Computed values

[DFT-PBE] orthorhombic tridymite (SiO2) in C2221, (110) surface, 13.0 Å film: ionization energy = 6.92 eV [experiment: SiO2 (amorphous): ionisation energy 9.4 eV]
[DFT-PBEsol] theta-Al2O3, (001) face, 10.9 Å slab: ionization energy = 6.66 eV
[PBE0@PBE] WMoO6 in Pm, free-standing 2D crystal, 2-layer stack (remark: doubtful): ionization energy = 9.16 eV
[DFT (r2SCAN)] rhombohedral Bi in R-3m, (0001) surface, 3.9 Å film: ionization energy = 4.83 eV
[optB88-vdW] B2NP in R3m, (11-20) face, 7.2 Å slab: ionization energy = 5.26 eV
[DFT (r2SCAN)] zincblende AlAs, (110) face, 10.1 Å slab: ionization energy = 5.62 eV [experiment: AlAs (F-43m): ionisation energy 6 eV]
[r²SCAN+rVV10] In2AlSb2As in P3m1, (11-20) face, 8.9 Å slab: ionization energy = 5.06 eV
[WC] CrSiTe3, sheet: ionization energy = 5.05 eV